According to GGA-PBE, ordered Cd$_{0.75}$Zn$_{0.25}$S$_{0.5}$Se$_{0.5}$ (space group Pm) has an average electron effective mass of 0.09 m₀.
According to GGA-PBE, PdBrCl (space group P2/c) (2 + 2 superlattice) has an average electron effective mass of 0.71 m₀.